At the TASK on r2SCAN geometries level, Ta-doped InGaZnO4 (R3m, 25% of Zn sites substituted, 3.1×10²¹ cm⁻³) (gallium and zinc occupying different crystal layers, neutral dopant superlattice, r2SCAN cell parameters of the undoped host, site symmetry m (Cs), SOC excluded) (remark: not checked against measurements; another form is close in energy, and other methods may prefer it; dopant states pin the Fermi level, so the carrier count is an estimate; the valence band edge is ill-defined) shows a mean energy of the majority-spin Ta d level in the conduction band (above the valence band edge) of 4.14 eV, a bottom of the majority-spin Ta d level in the conduction band (above the valence band edge) of 3.54 eV, a top of the majority-spin Ta d level in the conduction band (above the valence band edge) of 5.19 eV, a filling of the majority-spin Ta d level in the conduction band of 80 % and a share on Ta of the majority-spin Ta d level in the conduction band of 63 %.
According to TASK on r2SCAN geometries, Ta-doped β-Ga2O3 (C2/m, 1.67% of Ga sites substituted, 6.3×10²⁰ cm⁻³) (dopants: neutral and periodic, site neighbors: 6 O, lattice: undoped r2SCAN, SOC: off) (remark: not checked against measurements) has a mean energy of the majority-spin Ta d level in the conduction band (above the valence band edge) of 5.14 eV, a bottom of the majority-spin Ta d level in the conduction band (above the valence band edge) of 5.11 eV, a top of the majority-spin Ta d level in the conduction band (above the valence band edge) of 5.16 eV, a filling of the majority-spin Ta d level in the conduction band of 0.0 % and a share on Ta of the majority-spin Ta d level in the conduction band of 76 %.